Computed values

CaF₂ (Pmc2₁) (sheared by +2.25% between the [100] and [010] axes) was studied in PBE, where its lowest optical phonon at the zone centre (negative if imaginary) equals 92.59 cm⁻¹ and its mean electronic relative permittivity equals 2.240. As measured, unstrained CaF2 (Fm-3m) has an electronic permittivity of 2.04.

MoAl₂ (P4/mmm) ((001) plane strained biaxially by +1.5%) was studied in PBE, where its lowest optical phonon at the zone centre (negative if imaginary) equals 154.9 cm⁻¹.

ordered Cd₀.₂Zn₀.₈S₀.₆Se₀.₄ (R3m) was studied in r2SCAN, where its lowest optical phonon at the zone centre (negative if imaginary) equals 33.74 cm⁻¹, its mean electronic relative permittivity equals 5.827 and its long-wavelength refractive index (mean over directions) equals 2.414.

Within PBE, Sr₃HfF₁₀ (Pmmm) is found to have a lowest optical phonon at the zone centre (negative if imaginary) of 32.02 cm⁻¹.

ordered Ge₀.₃₇₅Si₀.₆₂₅ (Cm) (+1.5% uniaxial deformation along [100]) was studied in LDA, where its lowest optical phonon at the zone centre (negative if imaginary) equals 76.67 cm⁻¹.

Within PBE, VSi₂ (Fddd) is found to have a lowest optical phonon at the zone centre (negative if imaginary) of 197.0 cm⁻¹.

Th₃Ge₂ (P4/mbm) ((001) in-plane biaxial strain of -2.25%, no out-of-plane cell relaxation) was studied in r2SCAN, where its lowest optical phonon at the zone centre (negative if imaginary) equals 63.45 cm⁻¹.

Within PBE, ordered Si₀.₅Ge₀.₅ (P6̄m2) ((101̄0) in-plane biaxial strain of +2.4%, no out-of-plane cell relaxation) is found to have a lowest optical phonon at the zone centre (negative if imaginary) of 54.51 cm⁻¹.